When a La-for-C substitution (La(C)) in 4H-SiC (4H polytype, off-center La_C(h), charge state +2, 1 unpaired electron) is calculated with HSE06 (partly with r2SCAN force constants) + T-matrix (remark: not checked against measurements; the defect's scattering is probably a little low; a charged defect's resonance can depend on the cell's size; leaves out scattering by the defect's spin or reorientation; from a small supercell, whose images affect the defect strongly), the lowest resonant phonon-scattering frequency (sharp or broad, from the scattering phase shifts) is 3.2 THz. When a Ta–La defect pair (Ta(Hf)–La(Zr)) in ordered Hf0.5Zr0.5O2 in Pc (polar orthorhombic phase, Hf and Zr in alternate (001) planes, charge +1, spin 1/2, about C1 symmetry, nucleus: La with 8 O at 2.29 to 2.88 Å, part of the defect, 2.32 Å from the atom with the most spin) is calculated with DD-PBE0 on HSE06 geometries (remark: a lower, rearranged state exists), the net spin on the atom (in its Voronoi cell) is 0.032 electrons.